Computed values

According to scalar-relativistic PBE0, a neutral O atom interacting with a neutral Ne atom in vacuum (lowest electronic state found, relative to the separated-atom limit) (remark: not checked against measurements) has an interaction energy at a separation of 0.07 Å of 10408.8 eV, an interaction energy at a separation of 0.1 Å of 6186.3 eV, an interaction energy at a separation of 0.125 Å of 4335.5 eV, an interaction energy at a separation of 0.15 Å of 3187.1 eV, an interaction energy at a separation of 0.2 Å of 1919.5 eV and an interaction energy at a separation of 0.25 Å of 1261.6 eV.
At the scalar-relativistic Hartree-Fock level, a neutral Pd atom interacting with a neutral Au atom in vacuum (lowest electronic state found, relative to the separated-atom limit) (remark: not checked against measurements) shows an interaction energy at a separation of 0.4 Å of 8119.9 eV, an interaction energy at a separation of 0.45 Å of 5641.4 eV, an interaction energy at a separation of 0.5 Å of 4037.1 eV, an interaction energy at a separation of 0.6 Å of 2220.3 eV, an interaction energy at a separation of 0.7 Å of 1278.6 eV and an interaction energy at a separation of 0.8 Å of 748.3 eV.
At the scalar-relativistic LDA level, a neutral Ge atom interacting with a neutral As atom in vacuum (lowest electronic state found, relative to the separated-atom limit) (remark: not checked against measurements) shows an interaction energy at a separation of 2 Å of -3.901 eV.
At the scalar-relativistic Hartree-Fock level, a neutral Zr atom interacting with a neutral Xe atom in vacuum (lowest electronic state found, relative to the separated-atom limit) (remark: not checked against measurements) shows an interaction energy at a separation of 2.4 Å of 2.652 eV, an interaction energy at a separation of 2.6 Å of 1.380 eV, an interaction energy at a separation of 2.8 Å of 0.744 eV, an interaction energy at a separation of 3 Å of 0.430 eV and an interaction energy at a separation of 3.25 Å of 0.247 eV.